DFT results

The (11-20) surface of Pt2PdGe4 (R-3m) (7.9 Å film) was studied in PET-MAD-S 1.6 (machine-learned potential), where its surface energy γ equals 1.0 J m⁻².
Neutral Zn on the Sc site (ZnSc) in CrZnScO₄ (Imma, orthorhombic) (28-atom cell) was studied in optB88-vdW (remark: doubtful), where its total spin magnetic moment of the cell equals 0.111 Bohr magnetons and its largest single-site spin moment (m_max) equals 2.535 Bohr magnetons.
Ga₄Pt₃RhCa₂ (P4̄m2, tetragonal) was studied in DFT (r2SCAN), where its cell length a equals 4.237 Å and its cell length c equals 10.31 Å.
Within WC, NiFe₃Mn(110) (I4mm, tetragonal) (7.9 Å film) is found to have a work function Φ of 4.7 eV.
A Ru-for-Y substitution (RuY) in YB₆ (Pm3̄m, cubic) (1 in 8) was studied in r²SCAN+SOC, where its ΔE_sub equals 5.0 eV.
A sheet of CdHgAsBr (Pmma) (2 layers) was studied in HISS+SOC, where its computed minimum vertical band gap equals 2.416 eV.
Within hybrid DFT (HSE06), As substituting for Sn (5-fold site) in Sr4Sn4O11 (Pm) (1 in 8) (remark: doubtful) is found to have a computed widest DOS gap near the Fermi level E_F of 1.314 eV.
Within OFR2, CdMgSSe (P3m1, trigonal) is found to have a computed widest DOS gap near the Fermi level E_F of 1.831 eV and a computed E_LUMO − E_HOMO of 1.831 eV.
The (10-10) surface of Y2MnGa3 (P63/mmc) (4.8 Å film) was studied in DFT-PBEsol (remark: doubtful), where its DOS near E_F (about ±0.2 eV) equals 0.736 states/eV per atom.
NiCoSi₂(001) (P2₁, monoclinic) (13.3 Å film) was studied in MACE-MPA-0 (machine-learned potential), where its surface energy γ equals 1.5 J m⁻².
A P-for-S substitution (PS) in Y₂S₂Se (Immm, orthorhombic) (1 in 14) was studied in HISS (remark: doubtful), where its computed widest DOS gap near the Fermi level E_F equals 1.575 eV.
TaNb₄ZrGe₄ (P4/m, tetragonal) was studied in DFT (r2SCAN), where its ρ equals 9.102 g/cm3, its nearest-neighbor distance averaged over all atoms equals 2.630 Å, its cell length a equals 6.930 Å, its cell length c equals 3.549 Å, its avg. distance from Zr to its 4 NNs equals 2.721 Å and its avg. distance from Nb to its 4 NNs equals 2.681 Å.
Within BEEF-vdW, PbSnAgYS₄ (P2/m, monoclinic) is found to have a K_0 of 57 GPa.
In experiments on AlCu3 (phase not stated), the formation enthalpy is -16.8 kcal/mol, or -0.182 eV/atom (298 K). AlCu₃ (P3m1, trigonal) was studied in r²SCAN+D4, where its enthalpy of formation equals 0.0 eV/atom.
Within DFT (r2SCAN), a neutral Se vacancy (next to 4 Zn) in MgZn4Se5 (I-4) (30-atom cell) is found to have a computed widest DOS gap near the Fermi level E_F of 2.194 eV and a computed E_LUMO − E_HOMO of 2.194 eV.
Within MACE-MPA-0 (machine-learned potential), neutral Si on the Al site (SiAl) in Al₂GdSi₂ (P3̄m1, trigonal) (30-atom cell, from the pure elements) is found to have a defect formation enthalpy ΔH_f of 0.7 eV.